Calculated properties

MS2 run on β1-Ni3Si finished: volume = 10.3 Å³ per atom
PBE run on Ni2InSb (Pmma), -2% uniaxial strain along [001] finished: volume = 17.5 Å³ per atom